HSE06 (partly with r2SCAN force constants) + T-matrix and Boltzmann transport predicts that substitutional arsenic on the carbon site in 4H-silicon carbide (P6_3mc) (4H polytype, C(h) site, q = +1, no phonon-carrier scattering, directionally averaged) (remark: the same calculation in r2SCAN missed its lab check on dopants that give free carriers; the defect's scattering is probably a little low) has a k_L (300 K, defect conc. 1e17 cm⁻³) of 469 W m-1 K-1, a lattice thermal conductivity at 300 K for a defect concentration of 1 × 10¹⁸ cm⁻³ of 446 W m-1 K-1, a phonon contribution to the thermal conductivity at 300 K with 1 × 10¹⁹ defects per cm³ of 354 W m-1 K-1 and a lattice thermal conductivity κ_L (300 K, 1e20 defects/cm³) of 194 W m-1 K-1.